With HISS, we obtain for Hg on Ge's site in rutile GeO2 in P42/mnm (net spin 0 μB at charge +2 and 1 μB at charge +1) (remark: such values missed their lab check) a vertical optical emission energy, conduction band to defect, charge +2 before capture of 3.55 eV and a vertical optical ionization energy, hole to the valence band, initial charge state +2 of 1.49 eV. With DFT (r2SCAN), we obtain for the complex formed by an O monovacancy and N incorporated on the O sublattice (VO–NO) in β-gallia (first O site 3-coordinate by Ga, mean 1.91 Å, second O site 4-coordinate by Ga, mean 2.01 Å, spin-only moments 0 μB (charge +1) and 1 μB (charge 0), charge +1 in a higher-lying local minimum) (remark: one charge is never the lowest (negative U); the host also self-traps holes; such energies were too low in their lab check) an Eem^vert (h⁺ capture, initial q = 0) of 0.81 eV. Calculations on Na incorporated on the In sublattice (NaIn) in bixbyite indium sesquioxide in Ia-3 (In site surrounded by 6 O atoms averaging 2.18 Å away, m_tot(q = -1) = 1 μB, m_tot(q = -2) = 0 μB) with DD-r2SCAN (remark: one charge is never the lowest (negative U); the host also self-traps holes; such values missed their lab check) yield an Eem^vert (h⁺ capture, initial q = -2) of 0.71 eV and a vertical optical ionization energy, hole to the valence band, initial charge state -1 of 3.00 eV. With HISS, we obtain for As incorporated on the O sublattice (AsO) in monoclinic zirconium oxide (O site surrounded by 3 Zr atoms averaging 2.09 Å away, m_tot(q = 0) = 1 μB, m_tot(q = -1) = 0 μB) (remark: it has rearranged away from the named sites; one charge is never the lowest (negative U); such values missed their lab check) a vertical optical emission energy, conduction band to defect, charge 0 before capture of 1.18 eV and a vertical absorption energy for exciting an electron from the defect at charge -1 to the conduction band of 3.09 eV. Calculations on Pd on C's site in C in Fd-3m (net spin 3 μB at charge -1 and 2 μB at charge -2) with DD-r2SCAN (remark: such values missed their lab check) yield a vertical optical emission energy, conduction band to defect, charge -1 before capture of 0.08 eV, a vertical absorption energy for exciting an electron from the defect at charge -2 to the conduction band of 0.42 eV, an Eem^vert (h⁺ capture, initial q = -2) of 5.16 eV and a vertical optical ionization energy, hole to the valence band, initial charge state -1 of 5.51 eV. Calculations on C incorporated on the O sublattice (CO) in hexagonal lanthanum(III) oxide in P-3m1 (μ_tot(q = +6) = 0 μB, μ_tot(q = +5) = 1 μB, q = +6 in a metastable atomic configuration) with DFT (r2SCAN) (remark: one charge is never the lowest (negative U); an unsure charge correction; such energies were too low in their lab check) yield a vertical optical emission energy, conduction band to defect, charge +6 before capture of 0.79 eV. With HISS, we obtain for Au incorporated on the Sn sublattice (AuSn) in rutile stannic oxide in P42/mnm (total magnetization (μB): 0 for q = +1, 1 for q = 0) (remark: such values missed their lab check) a vertical optical emission energy, conduction band to defect, charge +1 before capture of 0.39 eV, a vertical absorption energy for exciting an electron from the defect at charge 0 to the conduction band of 2.99 eV, an Eem^vert (h⁺ capture, initial q = 0) of 1.06 eV and a vertical optical ionization energy, hole to the valence band, initial charge state +1 of 3.66 eV. Calculations on Co incorporated on the Zn sublattice (CoZn) in zincblende zinc(II) sulfide in F-43m (total magnetization (μB): 3 for q = 0, 2 for q = -1) with DD-r2SCAN (remark: such values missed their lab check) yield a vertical optical emission energy, conduction band to defect, charge 0 before capture of 0.38 eV, a vertical absorption energy for exciting an electron from the defect at charge -1 to the conduction band of 0.93 eV, an Eem^vert (h⁺ capture, initial q = -1) of 3.00 eV and a vertical optical ionization energy, hole to the valence band, initial charge state 0 of 3.55 eV. With hybrid DFT (HSE06), we obtain for Si incorporated on the Hf sublattice (SiHf) in HZO in Pc (total magnetization (μB): 1 for q = +1, 0 for q = 0) (remark: it has rearranged away from the named sites; such energies were too low in their lab check) a vertical optical emission energy, conduction band to defect, charge +1 before capture of 2.98 eV. With DD-r2SCAN, we obtain for a Zr monovacancy (VZr) in zircon-type ZrSiO4 (total magnetization (μB): 1 for q = -3, 0 for q = -4) (remark: one charge is never the lowest (negative U); such values missed their lab check) a vertical optical emission energy, conduction band to defect, charge -3 before capture of 3.44 eV, a vertical absorption energy for exciting an electron from the defect at charge -4 to the conduction band of 6.41 eV, an Eem^vert (h⁺ capture, initial q = -4) of 1.27 eV and a vertical optical ionization energy, hole to the valence band, initial charge state -3 of 4.24 eV. Calculations on Mg incorporated on the Al sublattice (MgAl) in rhombohedral lanthanum aluminum oxide (total magnetization (μB): 3 for q = +2, 2 for q = +1) with DD-r2SCAN (remark: such values missed their lab check) yield a vertical optical emission energy, conduction band to defect, charge +2 before capture of 4.30 eV and a vertical optical ionization energy, hole to the valence band, initial charge state +2 of 1.94 eV. Calculations on the complex formed by a H interstitial defect and As on the Ga site (H_i–As_Ga) in gallium(III) arsenide (μ_tot(q = +1) = 0 μB, μ_tot(q = 0) = 1 μB, q = +1 in a metastable atomic configuration) with DD-r2SCAN (remark: one charge is never the lowest (negative U); such values missed their lab check) yield a vertical optical emission energy, conduction band to defect, charge +1 before capture of 0.63 eV, a vertical absorption energy for exciting an electron from the defect at charge 0 to the conduction band of 0.88 eV, an Eem^vert (h⁺ capture, initial q = 0) of 0.47 eV and a vertical optical ionization energy, hole to the valence band, initial charge state +1 of 0.72 eV.